First-principles data

According to MACE-MPA-0 (machine-learned potential), ordered Hf0.5Zr0.5Ga (space group I-4m2, no. 119) has a G_H of 61.55 GPa, a modulus of elasticity (Hill average) of 154.5 GPa, an elastic stiffness constant C11 of 161.7 GPa, an elastic stiffness constant C12 of 90.09 GPa, an elastic stiffness constant C13 of 57.83 GPa and an elastic stiffness constant C33 of 214.0 GPa.

At the HSE06 level, the Ti_Hf defect in Ag2Cs2HfSe4 (space group C222, no. 21) (1/4 substitution) shows a calculated width of the largest electronic gap close to E_F of 2.642 eV and a calculated energy separation between the highest filled and lowest empty states of 2.642 eV.